- step from cyclo[CH(O)CH2CH2CHCHCH2CH2CH]* and O* (initial state) to cyclo[CCH2CH2CHCH(O)CH2CH2CH]* and OH* (final state) on the Ir(211) facet: harmonic transition-state theory on rev-vdW-DF2 (remark: this method missed its lab check on barriers; a lower path, on which other bonds change too, may exist) log10 of the site-normalized forward rate constant in s⁻¹ at unit coverages, 200 °C -3.8, log10 of the site-normalized forward rate constant in s⁻¹ at unit coverages, 300 °C -0.6, log10 of the site-normalized forward rate constant in s⁻¹ at unit coverages, 400 °C 1.6, base-10 logarithm of the per-site reverse rate constant in s⁻¹ at 300 °C and unit coverages -4.0
- WBr2* → WBr* + Br* on W(110): harmonic transition-state theory on r2SCAN+rVV10//rev-vdW-DF2 (remark: the same calculation in rev-vdW-DF2 missed its lab check on barriers) log10 k_fwd (s⁻¹) at 200 °C 8.1, log10 k_fwd (s⁻¹) at 300 °C 8.9, log10 k_fwd (s⁻¹) at 400 °C 9.5, base-10 logarithm of the per-site reverse rate constant in s⁻¹ at 300 °C and unit coverages 7.9
- Cl loss from SiCl3F* to give SiCl2F* and Cl* on Si-terminated C49-TiSi2(021) (a axis shortest, b axis longest): harmonic transition-state theory on r2SCAN+rVV10//rev-vdW-DF2 (remark: the same calculation in rev-vdW-DF2 missed its lab check on barriers; the saddle is mainly another motion than the bond's breaking) log10 k_fwd (s⁻¹) at 200 °C 6.1, log10 k_fwd (s⁻¹) at 300 °C 7.1, log10 k_fwd (s⁻¹) at 400 °C 7.9, base-10 logarithm of the per-site reverse rate constant in s⁻¹ at 300 °C and unit coverages -3.4, log10 of the fraction of gas-phase collisions with the surface that lead to reaction at 300 °C -6.3
- *MoO2F2 → *MoO2F + *F on Mo(110) predosed with hydrogen to 10.7 atoms nm⁻², 1.12 nm² cell: harmonic transition-state theory on optB88-vdW//rev-vdW-DF2 (remark: the same calculation in rev-vdW-DF2 missed its lab check on clean surfaces' barriers; may be too fast, as any rise to the separated fragments isn't counted) log10 k_fwd (s⁻¹) at 200 °C 8.9, log10 k_fwd (s⁻¹) at 300 °C 9.7, log10 k_fwd (s⁻¹) at 400 °C 10.2, log10 of the reactive sticking coefficient at 300 °C, neglecting site blocking by the layer 0.0
- the reaction SiCl2I* → SiClI* + Cl* on Si-terminated IrSi(011) (axes b < a < c): harmonic transition-state theory on rev-vdW-DF2 (remark: this method missed its lab check on barriers) log10 k_fwd (s⁻¹) at 200 °C 12.1, log10 k_fwd (s⁻¹) at 300 °C 12.2, log10 k_fwd (s⁻¹) at 400 °C 12.3, base-10 logarithm of the per-site reverse rate constant in s⁻¹ at 300 °C and unit coverages 5.6
- surface reaction CH2NH2_ads → CHNH2_ads + H_ads on tetragonal MoSi2(110) terminated by both Mo and Si atoms: harmonic transition-state theory on RPBE//rev-vdW-DF2 log10 k_fwd (s⁻¹) at 200 °C 3.4, log10 k_fwd (s⁻¹) at 300 °C 4.9, log10 k_fwd (s⁻¹) at 400 °C 6.1, base-10 logarithm of the per-site reverse rate constant in s⁻¹ at 300 °C and unit coverages 6.7
- reaction CH3CHCH3(a) → CH3CCH3(a) + H(a) on Al-terminated γ-TiAl(110): harmonic transition-state theory on rev-vdW-DF2 (remark: this method missed its lab check on barriers) log10 k_fwd (s⁻¹) at 200 °C 2.8, log10 k_fwd (s⁻¹) at 300 °C 4.6, log10 k_fwd (s⁻¹) at 400 °C 5.9, base-10 logarithm of the per-site reverse rate constant in s⁻¹ at 300 °C and unit coverages 5.2
- surface reaction Ta(CH2)(CH3)_ads → Ta(CH3)_ads + CH2_ads on TaSi2(10-12), Si termination: harmonic transition-state theory on r2SCAN+rVV10//rev-vdW-DF2 (remark: the same calculation in rev-vdW-DF2 missed its lab check on barriers) log10 k_fwd (s⁻¹) at 200 °C 0.6, log10 k_fwd (s⁻¹) at 300 °C 2.7, log10 k_fwd (s⁻¹) at 400 °C 4.2
- cyclo[C(CH(CH2)(CH3))CHCC(CH3)(O)CHCH](ads) → cyclo[C(CH(CH2)2)CHCC(CH3)(O)CHCH](ads) + H(ads) on Ru(10-15): harmonic transition-state theory on optB88-vdW//rev-vdW-DF2 (remark: the same calculation in rev-vdW-DF2 missed its lab check on barriers) log10 k_fwd (s⁻¹) at 200 °C 4.3, log10 k_fwd (s⁻¹) at 300 °C 5.8, log10 k_fwd (s⁻¹) at 400 °C 6.8, base-10 logarithm of the per-site reverse rate constant in s⁻¹ at 300 °C and unit coverages 6.0
- the reaction Ni(dmap)* → Ni(CH3N(CH3)CH2C(CH3)O)* + H* on Si-terminated NiSi2(111), dmap: 1-dimethylamino-2-propoxide: harmonic transition-state theory on optB88-vdW//rev-vdW-DF2 (remark: the same calculation in rev-vdW-DF2 missed its lab check on barriers; the barrier may be too low, as DFT didn't follow the whole path) log10 k_fwd (s⁻¹) at 200 °C -0.9, log10 k_fwd (s⁻¹) at 300 °C 1.6, log10 k_fwd (s⁻¹) at 400 °C 3.4, base-10 logarithm of the per-site reverse rate constant in s⁻¹ at 300 °C and unit coverages 6.5
- H elimination from cyclo[CH2CH2CHCHCH]* to give CpH* and H* on the Al/Co-terminated (110) facet of CoAl: harmonic transition-state theory on r2SCAN+rVV10//rev-vdW-DF2 (remark: the same calculation in rev-vdW-DF2 missed its lab check on barriers; the slab's lower magnetic state isn't used) log10 k_fwd (s⁻¹) at 200 °C 10.8, log10 k_fwd (s⁻¹) at 300 °C 11.0, log10 k_fwd (s⁻¹) at 400 °C 11.2, base-10 logarithm of the per-site reverse rate constant in s⁻¹ at 300 °C and unit coverages 2.3
- the reaction CuI* + B* → Cu* + BI* on Cu(111): harmonic transition-state theory on r2SCAN+rVV10//rev-vdW-DF2 (remark: the same calculation in rev-vdW-DF2 missed its lab check on barriers; the saddle is only one stage's, and another may be higher; a lower minimum lies just before the saddle; DFT didn't follow the whole path) log10 of the site-normalized forward rate constant in s⁻¹ at unit coverages, 200 °C 12.3, log10 of the site-normalized forward rate constant in s⁻¹ at unit coverages, 300 °C 12.3, log10 of the site-normalized forward rate constant in s⁻¹ at unit coverages, 400 °C 12.3
- the reaction AlH* → Al* + H* on Rh(111): harmonic transition-state theory on rev-vdW-DF2 (remark: this method missed its lab check on barriers; an earlier saddle may be higher) log10 k_fwd (s⁻¹) at 200 °C 12.2, log10 k_fwd (s⁻¹) at 300 °C 12.4, log10 k_fwd (s⁻¹) at 400 °C 12.5, base-10 logarithm of the per-site reverse rate constant in s⁻¹ at 300 °C and unit coverages 11.1
- conversion of adsorbed CH2NC and adsorbed oxygen into adsorbed CHNC and adsorbed OH on Co(0001): harmonic transition-state theory on r2SCAN+rVV10//rev-vdW-DF2 (remark: the same calculation in rev-vdW-DF2 missed its lab check on barriers) log10 of the site-normalized forward rate constant in s⁻¹ at unit coverages, 200 °C 3.6, log10 of the site-normalized forward rate constant in s⁻¹ at unit coverages, 300 °C 5.2, log10 of the site-normalized forward rate constant in s⁻¹ at unit coverages, 400 °C 6.3, base-10 logarithm of the per-site reverse rate constant in s⁻¹ at 300 °C and unit coverages 5.8
- dissociation of adsorbed AlHI2 into adsorbed AlHI and I on the Al/Ir-terminated IrAl(110) surface: harmonic transition-state theory on r2SCAN+rVV10//rev-vdW-DF2 (remark: the same calculation in rev-vdW-DF2 missed its lab check on barriers; a bond is so stretched that an adsorbate may be little more than its pieces; the barrier may be too low, as DFT didn't follow the whole path) log10 k_fwd (s⁻¹) at 200 °C 9.5, log10 k_fwd (s⁻¹) at 300 °C 10.0, log10 k_fwd (s⁻¹) at 400 °C 10.3, base-10 logarithm of the per-site reverse rate constant in s⁻¹ at 300 °C and unit coverages 4.6
- H loss from adsorbed CH2CH to give CH2C* and H* on β-Mo2N(001) with Mo/N termination: harmonic transition-state theory on rev-vdW-DF2 (remark: this method missed its lab check on barriers) log10 k_fwd (s⁻¹) at 200 °C 12.1, log10 k_fwd (s⁻¹) at 300 °C 12.2, log10 k_fwd (s⁻¹) at 400 °C 12.3, base-10 logarithm of the per-site reverse rate constant in s⁻¹ at 300 °C and unit coverages 6.6